First-principles data

Task: estimate the r²SCAN result for Au2CuAl in Cm.
Answer: absorption of a small sphere in water (400 to 700 nm) 20 μm²/μm³ and absorption of a small sphere in water (700 to 1350 nm) 3.5 μm²/μm³